DFT results

Within a collision-limit estimate on r²SCAN-D4//PBE0-D3(BJ), the gas-phase reaction Co(MeCp)(C4H6) → Co(MeCp) + butadiene (C4H6: butadiene) (remark: not checked against measurements) is found to have a log10 of an upper bound on the high-pressure rate constant in s⁻¹ at 200 °C of -14.0, a log10 of an upper bound on the high-pressure rate constant in s⁻¹ at 300 °C of -7.9 and a log10 of an upper bound on the high-pressure rate constant in s⁻¹ at 400 °C of -3.6. Within a collision-limit estimate on CCSD(T)//PBE0-D3(BJ), the gas-phase reaction Si(CH2tBu)(NMe2)3 → Si(NMe2)3 + CH2tBu (remark: not checked against measurements) is found to have a log10 of an upper bound on the high-pressure rate constant in s⁻¹ at 200 °C of -18.6, a log10 of an upper bound on the high-pressure rate constant in s⁻¹ at 300 °C of -11.6 and a log10 of an upper bound on the high-pressure rate constant in s⁻¹ at 400 °C of -6.6. Within a collision-limit estimate on ωB97M(2)//PBE0-D3(BJ), the gas-phase reaction SnMe3Cl → SnMe3 + Cl (remark: not checked against measurements) is found to have a log10 of an upper bound on the high-pressure rate constant in s⁻¹ at 200 °C of -29.2, a log10 of an upper bound on the high-pressure rate constant in s⁻¹ at 300 °C of -21.2 and a log10 of an upper bound on the high-pressure rate constant in s⁻¹ at 400 °C of -15.5. the gas-phase reaction GeCl3(NEt2) → GeCl3 + NEt2 was studied in a collision-limit estimate on ωB97M-V//PBE0-D3(BJ) (remark: not checked against measurements), where its log10 of an upper bound on the high-pressure rate constant in s⁻¹ at 200 °C equals -12.6, its log10 of an upper bound on the high-pressure rate constant in s⁻¹ at 300 °C equals -6.9 and its log10 of an upper bound on the high-pressure rate constant in s⁻¹ at 400 °C equals -3.0. Within a collision-limit estimate on PBE0-D3(BJ), the gas-phase reaction AlMe2(CH2SiMe3) → AlMe2 + CH2SiMe3 (remark: not checked against measurements) is found to have a log10 of an upper bound on the high-pressure rate constant in s⁻¹ at 200 °C of -17.7, a log10 of an upper bound on the high-pressure rate constant in s⁻¹ at 300 °C of -11.2 and a log10 of an upper bound on the high-pressure rate constant in s⁻¹ at 400 °C of -6.5. Within a collision-limit estimate on PBE0-D3(BJ), the gas-phase reaction ReCl6 → ReCl5 + Cl (remark: not checked against measurements; spin-orbit coupling is treated only roughly) is found to have a log10 of an upper bound on the high-pressure rate constant in s⁻¹ at 200 °C of 3.0, a log10 of an upper bound on the high-pressure rate constant in s⁻¹ at 300 °C of 5.5 and a log10 of an upper bound on the high-pressure rate constant in s⁻¹ at 400 °C of 7.2. Within a collision-limit estimate on ωB97M(2)//PBE0-D3(BJ), the gas-phase reaction GeCl3(NEtMe) → GeCl3 + NEtMe (remark: not checked against measurements) is found to have a log10 of an upper bound on the high-pressure rate constant in s⁻¹ at 200 °C of -14.6, a log10 of an upper bound on the high-pressure rate constant in s⁻¹ at 300 °C of -8.6 and a log10 of an upper bound on the high-pressure rate constant in s⁻¹ at 400 °C of -4.4. the gas-phase reaction Sn(tfac)2 → Sn(tfac) + tfac (tfac: trifluoroacetylacetonato) was studied in a collision-limit estimate on ωB97M(2)//PBE0-D3(BJ) (remark: not checked against measurements), where its log10 of an upper bound on the high-pressure rate constant in s⁻¹ at 200 °C equals -20.1, its log10 of an upper bound on the high-pressure rate constant in s⁻¹ at 300 °C equals -12.8 and its log10 of an upper bound on the high-pressure rate constant in s⁻¹ at 400 °C equals -7.7. the gas-phase reaction Ni(MeCp)(allyl) → Ni(MeCp) + allyl was studied in a collision-limit estimate on PBE0-D3(BJ) (remark: not checked against measurements), where its log10 of an upper bound on the high-pressure rate constant in s⁻¹ at 200 °C equals -12.4, its log10 of an upper bound on the high-pressure rate constant in s⁻¹ at 300 °C equals -6.7 and its log10 of an upper bound on the high-pressure rate constant in s⁻¹ at 400 °C equals -2.8. the gas-phase reaction HfCl4(NCMe) → HfCl4 + MeCN (NCMe: acetonitrile) was studied in a collision-limit estimate on ωB97M(2)//PBE0-D3(BJ) (remark: not checked against measurements), where its log10 of an upper bound on the high-pressure rate constant in s⁻¹ at 200 °C equals 9.4, its log10 of an upper bound on the high-pressure rate constant in s⁻¹ at 300 °C equals 10.8 and its log10 of an upper bound on the high-pressure rate constant in s⁻¹ at 400 °C equals 11.7. Within a collision-limit estimate on ωB97M-V//PBE0-D3(BJ), the gas-phase reaction MoF(OH)4 → MoF(OH)3 + OH (remark: not checked against measurements) is found to have a log10 of an upper bound on the high-pressure rate constant in s⁻¹ at 200 °C of -18.2, a log10 of an upper bound on the high-pressure rate constant in s⁻¹ at 300 °C of -11.9 and a log10 of an upper bound on the high-pressure rate constant in s⁻¹ at 400 °C of -7.5. Within a collision-limit estimate on r²SCAN-D4//PBE0-D3(BJ), the gas-phase reaction [BiI3]2 → 2 BiI3 (remark: not checked against measurements; at the collision or kT/h limit) is found to have a log10 of an upper bound on the high-pressure rate constant in s⁻¹ at 200 °C of 13.0. the gas-phase reaction WF3 → WF2 + F was studied in a collision-limit estimate on PBE0-D3(BJ) (remark: not checked against measurements; spin-orbit coupling is treated only roughly; a ground state's spin is unsure), where its log10 of an upper bound on the high-pressure rate constant in s⁻¹ at 200 °C equals -44.4, its log10 of an upper bound on the high-pressure rate constant in s⁻¹ at 300 °C equals -34.0 and its log10 of an upper bound on the high-pressure rate constant in s⁻¹ at 400 °C equals -26.7. Within a collision-limit estimate on r²SCAN-D4//PBE0-D3(BJ), the gas-phase reaction In(NEtMe)3 → In(NEtMe)2 + NEtMe (remark: not checked against measurements) is found to have a log10 of an upper bound on the high-pressure rate constant in s⁻¹ at 200 °C of 0.1, a log10 of an upper bound on the high-pressure rate constant in s⁻¹ at 300 °C of 3.7 and a log10 of an upper bound on the high-pressure rate constant in s⁻¹ at 400 °C of 6.1. Within a collision-limit estimate on CCSD(T)//PBE0-D3(BJ), the gas-phase reaction InH2(OiPr) → InH2 + OiPr (remark: not checked against measurements) is found to have a log10 of an upper bound on the high-pressure rate constant in s⁻¹ at 200 °C of -19.6, a log10 of an upper bound on the high-pressure rate constant in s⁻¹ at 300 °C of -13.0 and a log10 of an upper bound on the high-pressure rate constant in s⁻¹ at 400 °C of -8.4. Within a collision-limit estimate on ωB97M-V//PBE0-D3(BJ), the gas-phase reaction GeCl3(OMe) → GeCl3 + OMe (remark: not checked against measurements) is found to have a log10 of an upper bound on the high-pressure rate constant in s⁻¹ at 200 °C of -19.5, a log10 of an upper bound on the high-pressure rate constant in s⁻¹ at 300 °C of -12.8 and a log10 of an upper bound on the high-pressure rate constant in s⁻¹ at 400 °C of -8.1. the gas-phase reaction Ge(tBu)Cl3 → GeCl3 + tBu was studied in a collision-limit estimate on ωB97M-V//PBE0-D3(BJ) (remark: not checked against measurements), where its log10 of an upper bound on the high-pressure rate constant in s⁻¹ at 200 °C equals -12.7, its log10 of an upper bound on the high-pressure rate constant in s⁻¹ at 300 °C equals -6.9 and its log10 of an upper bound on the high-pressure rate constant in s⁻¹ at 400 °C equals -2.8. the gas-phase reaction GaEt3(OH2) → GaEt3 + H2O was studied in a collision-limit estimate on PBE0-D3(BJ) (remark: not checked against measurements), where its log10 of an upper bound on the high-pressure rate constant in s⁻¹ at 200 °C equals 12.9. the gas-phase reaction [InMe2(NH2)]2 → 2 InMe2(NH2) was studied in a collision-limit estimate on ωB97M-V//PBE0-D3(BJ) (remark: not checked against measurements), where its log10 of an upper bound on the high-pressure rate constant in s⁻¹ at 200 °C equals -1.6, its log10 of an upper bound on the high-pressure rate constant in s⁻¹ at 300 °C equals 2.3 and its log10 of an upper bound on the high-pressure rate constant in s⁻¹ at 400 °C equals 5.1. Within a collision-limit estimate on ωB97M(2)//PBE0-D3(BJ), the gas-phase reaction Ir(C5Me5)(CO)2 → Ir(C5Me5)(CO) + CO (remark: not checked against measurements; a ground state's spin is unsure) is found to have a log10 of an upper bound on the high-pressure rate constant in s⁻¹ at 200 °C of -12.5, a log10 of an upper bound on the high-pressure rate constant in s⁻¹ at 300 °C of -7.0 and a log10 of an upper bound on the high-pressure rate constant in s⁻¹ at 400 °C of -3.1. Within a collision-limit estimate on PBE0-D3(BJ), the gas-phase reaction AsH2(SiH3) → AsH2 + SiH3 (remark: not checked against measurements) is found to have a log10 of an upper bound on the high-pressure rate constant in s⁻¹ at 200 °C of -12.0, a log10 of an upper bound on the high-pressure rate constant in s⁻¹ at 300 °C of -6.9 and a log10 of an upper bound on the high-pressure rate constant in s⁻¹ at 400 °C of -3.3. the gas-phase reaction [Al(SiMe3)3]2 → 2 Al(SiMe3)3 was studied in a collision-limit estimate on r²SCAN-D4//PBE0-D3(BJ) (remark: not checked against measurements), where its log10 of an upper bound on the high-pressure rate constant in s⁻¹ at 200 °C equals 9.7 and its log10 of an upper bound on the high-pressure rate constant in s⁻¹ at 300 °C equals 12.2. Within a collision-limit estimate on ωB97M(2)//PBE0-D3(BJ), the gas-phase reaction BiH2(iBu) → BiH2 + iBu (remark: not checked against measurements) is found to have a log10 of an upper bound on the high-pressure rate constant in s⁻¹ at 200 °C of -3.2, a log10 of an upper bound on the high-pressure rate constant in s⁻¹ at 300 °C of 0.6 and a log10 of an upper bound on the high-pressure rate constant in s⁻¹ at 400 °C of 3.3. Within a collision-limit estimate on ωB97M(2)//PBE0-D3(BJ), the gas-phase reaction GeMe3Et → GeMe3 + Et (remark: not checked against measurements) is found to have a log10 of an upper bound on the high-pressure rate constant in s⁻¹ at 200 °C of -16.5, a log10 of an upper bound on the high-pressure rate constant in s⁻¹ at 300 °C of -10.2 and a log10 of an upper bound on the high-pressure rate constant in s⁻¹ at 400 °C of -5.8. Within a collision-limit estimate on ωB97M(2)//PBE0-D3(BJ), the gas-phase reaction HfCl(OiPr)3 → Hf(OiPr)3 + Cl (remark: not checked against measurements) is found to have a log10 of an upper bound on the high-pressure rate constant in s⁻¹ at 200 °C of -39.8, a log10 of an upper bound on the high-pressure rate constant in s⁻¹ at 300 °C of -29.8 and a log10 of an upper bound on the high-pressure rate constant in s⁻¹ at 400 °C of -22.7. Within a collision-limit estimate on ωB97M-V//PBE0-D3(BJ), the gas-phase reaction TeMe(NCO) → TeMe + NCO (remark: not checked against measurements; spin-orbit coupling is treated only roughly) is found to have a log10 of an upper bound on the high-pressure rate constant in s⁻¹ at 200 °C of -9.6, a log10 of an upper bound on the high-pressure rate constant in s⁻¹ at 300 °C of -4.9 and a log10 of an upper bound on the high-pressure rate constant in s⁻¹ at 400 °C of -1.5. the gas-phase reaction CrO2Et2 → CrO2Et + Et was studied in a collision-limit estimate on r²SCAN-D4//PBE0-D3(BJ) (remark: not checked against measurements), where its log10 of an upper bound on the high-pressure rate constant in s⁻¹ at 200 °C equals -1.2, its log10 of an upper bound on the high-pressure rate constant in s⁻¹ at 300 °C equals 2.5 and its log10 of an upper bound on the high-pressure rate constant in s⁻¹ at 400 °C equals 5.1. Within a collision-limit estimate on ωB97M(2)//PBE0-D3(BJ), the gas-phase reaction GaMe(NH2)2 → Ga(NH2)2 + Me (remark: not checked against measurements; a structure keeps a stray imaginary mode) is found to have a log10 of an upper bound on the high-pressure rate constant in s⁻¹ at 200 °C of -19.5, a log10 of an upper bound on the high-pressure rate constant in s⁻¹ at 300 °C of -13.0 and a log10 of an upper bound on the high-pressure rate constant in s⁻¹ at 400 °C of -8.5. the gas-phase reaction GeH3(OMe) → GeH3 + OMe was studied in a collision-limit estimate on PBE0-D3(BJ) (remark: not checked against measurements), where its log10 of an upper bound on the high-pressure rate constant in s⁻¹ at 200 °C equals -19.5, its log10 of an upper bound on the high-pressure rate constant in s⁻¹ at 300 °C equals -13.0 and its log10 of an upper bound on the high-pressure rate constant in s⁻¹ at 400 °C equals -8.4. Within a collision-limit estimate on ωB97M(2)//PBE0-D3(BJ), the gas-phase reaction AlH2(tBu) → AlH2 + tBu (remark: not checked against measurements) is found to have a log10 of an upper bound on the high-pressure rate constant in s⁻¹ at 200 °C of -13.7, a log10 of an upper bound on the high-pressure rate constant in s⁻¹ at 300 °C of -8.1 and a log10 of an upper bound on the high-pressure rate constant in s⁻¹ at 400 °C of -4.2. Within a collision-limit estimate on ωB97M-V//PBE0-D3(BJ), the gas-phase reaction Hf(OMe)4(py) → Hf(OMe)4 + pyridine (py: pyridine) (remark: not checked against measurements) is found to have a log10 of an upper bound on the high-pressure rate constant in s⁻¹ at 200 °C of 10.9, a log10 of an upper bound on the high-pressure rate constant in s⁻¹ at 300 °C of 12.2 and a log10 of an upper bound on the high-pressure rate constant in s⁻¹ at 400 °C of 13.0. the gas-phase reaction InH2(SH) → InH2 + SH was studied in a collision-limit estimate on r²SCAN-D4//PBE0-D3(BJ) (remark: not checked against measurements), where its log10 of an upper bound on the high-pressure rate constant in s⁻¹ at 200 °C equals -18.6, its log10 of an upper bound on the high-pressure rate constant in s⁻¹ at 300 °C equals -12.4 and its log10 of an upper bound on the high-pressure rate constant in s⁻¹ at 400 °C equals -8.1.